First-principles data

- cubic C in Fd-3m, Li on a lattice site, charge +1, spin 1, about C3v symmetry, nucleus: C with 4 C at 1.53 to 1.55 Å, 2.33 Å from the atom with the most spin, mean of 6 alike: DD-PBE0 on HSE06 geometries (remark: may be spin-contaminated) carbon-13 contact hyperfine coupling 14.1 MHz, axial component b of the carbon-13 hyperfine tensor (A∥ = a + 2b) 2.97 MHz, local spin population from Voronoi analysis 0.043 electrons
- 4H-SiC, complex of a C vacancy and a Sc-on-Si substitution, 4H polytype, charge 0, spin 1/2, on the hexagonal site of C and the quasi-cubic site of Si, about Cs symmetry, nucleus: C with 4 Si at 1.88 to 1.92 Å and 1 Sc at 2.91 Å, 1.88 Å from the atom with the most spin: DD-PBE0 on HSE06 geometries carbon-13 contact hyperfine coupling 34.7 MHz, axial component b of the carbon-13 hyperfine tensor (A∥ = a + 2b) 6.41 MHz, local spin population from Voronoi analysis 0.068 electrons